Calculated properties

With MACE-MPA-0 (machine-learned potential), we obtain for Au3Na3Sb2 [#166] an E_form of -0.37 eV atom⁻¹. Calculations on Ge2Sn2SeTe3 [#123] with PW91 (remark: doubtful: it includes the strain energy of another functional's geometry) yield an E_form of -0.18 eV atom⁻¹. With MACE-MPA-0 (machine-learned potential), we obtain for Al2RbCsBrCl5 [#44] (remark: doubtful: it relaxed to a cell whose proportions differ from the given one's by over 8%) an E_form of -1.55 eV atom⁻¹. Calculations on Al10MoW [#149] with revPBE (remark: doubtful: it includes the strain energy of another functional's geometry) yield an E_form of -0.19 eV atom⁻¹. Calculations on L12 Ag3Au [#221] with revPBE+D3(BJ) (remark: doubtful: it includes the strain energy of another functional's geometry) yield an E_form of -0.05 eV atom⁻¹. With SevenNet-l3i5 (machine-learned potential), we obtain for AlSc4YN6 [#5] an E_form of -1.69 eV atom⁻¹. With r2SCAN, we obtain for CsCl-type PdTi an E_form of -0.47 eV atom⁻¹. Calculations on Nb2Se5 [#10] with SevenNet-0 (machine-learned potential) yield an E_form of -0.49 eV atom⁻¹. With PBEsol, we obtain for Zn2Hg3S3Se2 [#160] an E_form of -0.38 eV atom⁻¹. With r2SCAN, we obtain for Pb2Co3Fe3C2 [#115] (remark: doubtful: it includes the strain energy of another functional's geometry) an E_form of 0.39 eV atom⁻¹. Calculations on Li2TaNbO6 [Fm-3m] with PBEsol yield an E_form of -2.58 eV atom⁻¹. Calculations on Al2B3As5 [#160] with PBEsol yield an E_form of 0.04 eV atom⁻¹. With PBE, we obtain for Zn5Mg3Se8 [#6] (remark: doubtful: it includes the strain energy of another functional's geometry) an E_form of -0.89 eV atom⁻¹. Calculations on MoW3GeSi7 [#25] with PBEsol yield an E_form of -0.43 eV atom⁻¹. Calculations on CuIrMo2 [#25] with PBEsol yield an E_form of -0.06 eV atom⁻¹. With PET-MAD-S 1.6 (machine-learned potential), we obtain for MgCuF3 [P2/m] an E_form of -2.71 eV atom⁻¹. With PBE, we obtain for Co4AlTi [#216] an E_form of -0.30 eV atom⁻¹. Calculations on SbGa4As5 [#8] with MACE-MPA-0 (machine-learned potential) yield an E_form of -0.21 eV atom⁻¹. With rev-vdW-DF2, we obtain for D019 Ti3In [P63/mmc] (remark: doubtful: it includes the strain energy of another functional's geometry) an E_form of -0.15 eV atom⁻¹. Calculations on Ge3Si [#156] with PBE yield an E_form of 0.02 eV atom⁻¹. With rev-vdW-DF2, we obtain for ZrF4 [#13] (remark: doubtful: it relaxed to a cell whose proportions differ from the given one's by over 8%) an E_form of -3.78 eV atom⁻¹. When ZrF4 (β, monoclinic, C2/c) is measured, the formation enthalpy is -456.8 kcal/mol (single crystal, 298.15 K). With MACE-MPA-0 (machine-learned potential), we obtain for CdIn2GeO6 [P-6m2] an E_form of -1.45 eV atom⁻¹. Calculations on TiWO5 [I4mm] with PBEsol (remark: doubtful: it includes the strain energy of another functional's geometry) yield an E_form of -2.44 eV atom⁻¹. Calculations on LiAgB2C2 [P-3m1] with revPBE (remark: doubtful: it includes the strain energy of another functional's geometry) yield an E_form of 0.00 eV atom⁻¹.